First-principles data

## GaF3 (amorphous), reaction Ga(Me2amd)2* + F* + H(Me2amd)(g) → Ga(Me2amd)3* + HF(g) (Me2amd = N,N'-dimethylacetamidinate) at a top Ga atom (originally bonded to 5 F), 1.39 nm² surface cell
rev-vdW-DF2//r²SCAN+rVV10 results
remark: not checked against measurements; a state may be metastable; crowded by its periodic images; one site of one small amorphous model
ΔE of ligand uptake: 0.04 eV

## (100) surface of HfF4 with one extra HfF4 unit, reaction HfH* + F* + SiH4(g) → HfH2* + SiH3F(g) at the added Hf atom (originally bonded to 6 F), 1.52 nm² surface cell
ωB97M-V//r²SCAN+rVV10 results
remark: not checked against measurements
ΔE of ligand uptake: 0.98 eV